Computed values

formula  space group  theory  remark  energy of mixing from Co2VSi2 and Co2VGe2 in the I4/mmm structure [meV/atom]
Co₂VSiGe  Cmcm  MS-PBEl  doubtful: it includes the strain energy of another functional's geometry  7.596